A Ga atom (bonded to 4 O; 3.13 Å from the defect) at interstitial H (charge -1; as a hydroxyl; nearest metals Ga at 2.6 Å, Ga at 2.7 Å, Ga at 2.8 Å, Ga at 2.9 Å and Ga at 3.0 Å) in amorphous In-Ga oxide (In:Ga = 1:5) was studied in HSE06 on r2SCAN geometries (remark: such values missed their lab check; a learned potential made the glass; metals trap two of the electrons, and in HSE06 such forms are almost never as stable as charge +1; includes a lasting rearrangement of the glass), where its ⁷¹Ga quadrupolar coupling constant C_Q equals 15.8 MHz.
Within LAK on r2SCAN geometries, a Ga atom (bonded to 5 O at 1.84 to 2.07 Å) in amorphous In-Ga oxide (In:Ga = 1:2) (defect-free, quenched sample 4) (remark: such values missed their lab check; a learned potential made the glass) is found to have a ⁷¹Ga quadrupolar coupling constant C_Q of -19.4 MHz.
Within LAK on r2SCAN geometries, a Ga atom (bonded to 5 O; 3.23 Å from the defect) at interstitial H (charge -1; as H on metal; nearest metals Ga at 1.6 Å, Ga at 1.7 Å, Ga at 2.8 Å, Ga at 3.0 Å and Ga at 3.1 Å) in Ga-Zn-O in the amorphous phase (Ga:Zn at. ratio 5:1) (remark: such values missed their lab check; a learned potential made the glass; usually not the lowest form at this charge) is found to have a ⁷¹Ga quadrupolar coupling constant C_Q of 14.9 MHz.
A Ga atom (bonded to 4 O; 3.65 Å from the defect) at an O vacancy (charge +2; the missing O was bonded to 2 Ga and 1 Zn; nearest metals Ga at 1.9 Å, Zn at 2.0 Å, Ga at 2.7 Å, Ga at 3.3 Å and Zn at 3.4 Å) in Ga-Zn-O in the amorphous phase (Ga:Zn at. ratio 1:1) was studied in LAK on r2SCAN geometries (remark: such values missed their lab check; a learned potential made the glass), where its ⁷¹Ga quadrupolar coupling constant C_Q equals -15.0 MHz.
A Ga atom (bonded to 5 O; to 4 O without the defect; 2.39 Å from the defect) at an O vacancy holding two H (charge +2; as one H on metal and a hydroxyl; the missing O was bonded to 2 Ga and 1 Zn; nearest metals Ga at 1.8 Å, Ga at 1.9 Å, Zn at 2.6 Å, Ga at 2.9 Å and Ga at 3.7 Å) in amorphous In-Ga-Zn oxide (In:Ga:Zn = 1:4:1) was studied in r²SCAN (remark: such values missed their lab check; a learned potential made the glass), where its ⁷¹Ga quadrupolar coupling constant C_Q equals -22.7 MHz and its electric field gradient asymmetry parameter equals 0.48.
Within HSE06 on r2SCAN geometries, a Ga atom (bonded to 4 O; 3.25 Å from the defect) at an O vacancy holding two H (charge +2; as one H on metal and a hydroxyl; the missing O was bonded to 3 Ga; nearest metals Ga at 1.8 Å, Ga at 1.8 Å, Ga at 2.3 Å, Ga at 2.9 Å and Ga at 3.3 Å) in Ga2O3 in the amorphous phase (remark: such values missed their lab check; a learned potential made the glass) is found to have a ⁷¹Ga quadrupolar coupling constant C_Q of -13.7 MHz.
A Ga atom (bonded to 5 O; 3.63 Å from the defect) at an O vacancy (charge 0; the missing O was bonded to 1 In and 2 Zn; nearest metals Zn at 1.6 Å, In at 1.6 Å, Zn at 1.9 Å, Ga at 3.4 Å and Ga at 3.6 Å) in a-In–Ga–Zn–O with cation ratio In:Ga:Zn = 1:2:1 was studied in HSE06 on r2SCAN geometries (remark: such values missed their lab check; a learned potential made the glass), where its ⁷¹Ga quadrupolar coupling constant C_Q equals 14.9 MHz.